DFT results

Within HSE06 hybrid DFT, the V_O-Mg_Hf associate in ferroelectric orthorhombic HfO2 (charge -1, spin 1/2, on the O site with 3 Hf at a mean 2.10 Å, about C1 symmetry, nucleus: O with 4 Hf at 2.06 to 2.25 Å, 5.46 Å from the atom with the most spin) (remark: the electron may be partly the host's own) is found to have a ¹⁷O isotropic hyperfine coupling constant of -11.9 MHz, an anisotropic part b of the ¹⁷O hyperfine interaction (A∥ = a_iso + 2b) of -1.61 MHz, an electric quadrupole interaction constant eQV_zz/h of O-17 of -1.17 MHz, an asymmetry parameter η of 0.50, a net spin within the atom's Voronoi cell of 0.011 electrons and a l = 0 projected spin population in the atom's PAW sphere of 0.001 electrons. The Ge_Al-C_Al associate in corundum (Al2O3) (charge -1, spin 1/2, about C3 symmetry, nucleus: O with 3 Al at 1.84 to 1.93 Å and 1 Ge at 1.89 Å, 1.89 Å from the atom with the most spin, mean of 3 alike) was studied in PBEsol on HSE06 geometries (remark: this charge is never the stable one), where its ¹⁷O isotropic hyperfine coupling constant equals -74.3 MHz, its anisotropic part b of the ¹⁷O hyperfine interaction (A∥ = a_iso + 2b) equals -16.1 MHz, its electric quadrupole interaction constant eQV_zz/h of O-17 equals 1.82 MHz and its net spin within the atom's Voronoi cell equals 0.098 electrons.